Simulation summary

Compound, Symmetry, Functional, Remark, ΔE_mix vs. Pmma AgHgTeI and Pmma AuHgTeI [meV per atom]
Ag3AuHg4Te4I4, Pm, r2SCAN0, doubtful: it includes the strain energy of another functional's geometry, 11.01